## AlOF in Cmcm, no. 63
DD-r2SCANH results
excess of the least direct gap over the band gap by DD-r2SCANH: 0.00 eV

## KZn2O2 in I4/mmm
r²SCAN results
formation energy: -1.05 eV per atom

## MgGa2GeN4 in Pc, no. 7
r²SCAN results
formation energy: -0.68 eV per atom

## Zr5NbN5H2 in R3m
r²SCAN results
formation energy: -1.53 eV per atom

## VS2 in I-42d, no. 122
r²SCAN results
bulk modulus: 12 GPa

## Tl2HgS2 in P-1, no. 2
HSE06 results
calculated band gap: 0.95 eV

## Cu2MoO4 in P4/nbm, no. 125
r2SCAN+U results
calculated band gap: 1.03 eV

## CuRhO2 in P6_3/mmc, no. 194, temperature: 300, grain: 50
Boltzmann equation in r2SCAN+U results
mean lattice thermal conductivity at 300 K by the Boltzmann equation in r2SCAN+U: 74.02 W/(m K)
lattice thermal conductivity in its worst direction at 300 K by the Boltzmann equation in r2SCAN+U: 71.13 W/(m K)
ratio of the best direction's lattice thermal conductivity to the worst's at 300 K by the Boltzmann equation in r2SCAN+U: 1.06
mean width of the phonons, as a share of their frequency, at 300 K by the Boltzmann equation in r2SCAN+U: 0.70 %
share of the lattice thermal conductivity that is tunnelling between modes at 300 K by the Boltzmann equation in r2SCAN+U: 0.16 %
mean lattice thermal conductivity in r2SCAN+U at 300 K in grains of 50 nm: 24.1 W/(m K)

## Na2O2 in P-62m, no. 189, (21-32) slab
r²SCAN results
remark: may be polar
surface energy: 0.79 J/m²

## AgPtRhO4 in Imma, no. 74
HSE06 results
highest vibration at Γ, without the longitudinal shift, in HSE06: 650 cm⁻¹
strength of the strongest infrared line in HSE06: 1242 km/mol per formula unit
strength per volume of all the infrared lines in HSE06: 39.35 km/mol per Å³
share of the strongest infrared line in the strength of all, in HSE06: 36 %
frequency of the strongest infrared line in HSE06: 552 cm⁻¹

## 2H-MoS2 in P6_3/mmc, no. 194, temperature: 300
Boltzmann equation in the hybrid HSE06+D3 results
mean lattice thermal conductivity at 300 K by the Boltzmann equation in HSE06: 78.44 W/(m K)
lattice thermal conductivity in its worst direction at 300 K by the Boltzmann equation in HSE06: 7.85 W/(m K)
ratio of the best direction's lattice thermal conductivity to the worst's at 300 K by the Boltzmann equation in HSE06: 14.49
mean width of the phonons, as a share of their frequency, at 300 K by the Boltzmann equation in HSE06: 0.15 %
share of the lattice thermal conductivity that is tunnelling between modes at 300 K by the Boltzmann equation in HSE06: 0.08 %
experiment: thermal conductivity = 50 W/(m K) (multilayer, approximate)

## Ca4MnGe in P4/nmm
r²SCAN results
density: 2.46 g/cm³
energy above competing phases: 74 meV/atom
cohesive energy: 2.86 eV/atom
states at Fermi level: 0.62 per eV per atom